1. Ta5WRu4 in P4/mmm: r2SCAN+SOC ΔE_f -0.3 eV/atom
2. thiourea (CH4N2S) in Pnma, at 1.5 GPa: rVV10 lowest q = 0 optical phonon frequency ν_opt (minus sign if imaginary) 24.23 cm⁻¹
3. Ag2Te2O7 in Imma, -0.75% biaxial strain in the (001) plane: r²SCAN (remark: doubtful: the average over energy may be far from the value at the Fermi level itself, and can even change the other way) electronic density of states near the Fermi level (within about 0.4 eV) 0.295 states/eV per atom
4. monoclinic niobium ditelluride in C2/m, +1.5% biaxial strain in the (010) plane: PBEsol electronic density of states near the Fermi level (within about 0.2 eV) 0.411 states/eV per atom, E_strained − E_unstrained 2.582 meV per atom, average of the two in-plane principal stresses (tension taken as positive) 1.295 GPa
5. Hf2W7 in P-3m1: PET-OMat-S (machine-learned potential) isotropic shear modulus μ (Hill approximation) 84.41 GPa, VRH Young's modulus 226.1 GPa, elastic tensor component C11 342.2 GPa, elastic tensor component C12 177.4 GPa, elastic tensor component C13 181.1 GPa, elastic tensor component C33 350.0 GPa
6. HfSiO4 in I41/amd, +0.5% uniaxial strain along [001]: PBEsol (remark: doubtful: two programs disagree under PBEsol) m_e* 4.61 m₀
7. CrSiO3 in Pmma: SOGGA (remark: not the ground state; doubtful: it includes the strain energy of another functional's geometry) ΔE_f -2.1 eV/atom
8. CrFeIr2 in Pmmm, +2% biaxial strain in the (001) plane: PBEsol (remark: doubtful) V/N 13 A^3/atom
9. ordered Rb0.75K0.25InBiH in R3m: HSE06 theoretical E_g 0.4 eV
10. FeHfF6 in R-3: r²SCAN (remark: doubtful: it includes the strain energy of another functional's geometry) ΔE_f -3.3 eV/atom
11. La2TaN3O in Immm: PBEsol ΔE_f -1.9 eV/atom
12. AgCu2PSe4 in I-42m: PBEsol ΔE_f -0.1 eV/atom
13. Zr3MoSe6 in R-3: r²SCAN V/N 23 A^3/atom
14. BaPdLiGa in R3m: PBEsol V/N 24 A^3/atom
15. ordered Sr0.5Ca0.5RuO3 in P4/mmm, on the lattice of SrCaSn2O6: mTASK electronic density of states near the Fermi level (within about 0.2 eV) 0.239 states/eV per atom, spin polarization near E_F -37.86 %, maximum spin magnetic moment on a single atom 2.037 μ_B
16. TiMo3Se6Te2 in Imm2, +2.25% biaxial strain in the (010) plane: r2SCAN+D3(BJ) d_max from Ti to its first coordination shell 2.611 Å, out-of-plane strain normal to (010) -1.559 %